First-principles data

We ran optB88-vdW//r²SCAN+rVV10 on the reaction O-H* + Hf(NMe2)4 → O-Hf(NMe2)3* + HNMe2 (Hf(NMe2)4 = tetrakis(dimethylamido)hafnium) at a full inhibitor layer of dichlorodimethylsilane (bound by SiMe2Cl2 + H* → SiC2H6Cl* + HCl; 3.3 per nm²) on amorphous HfO₂ with 6.7 OH/nm² (1.19 nm² of surface per supercell) (remark: not checked against measurements; a surface atom is drawn up, over an unknown barrier; one patch of a glass that a learned potential made) and found that its reaction energy (from the separated reactants to the adsorbed products) is 0.46 eV and its reaction energy (from the separated reactants to the separated products) is 0.92 eV.